Calculated properties

When Hf1 N3 Zr2 (P6̄m2, #187) is calculated with DFT-PBEsol, the calculated electronic band gap is 0.00 eV.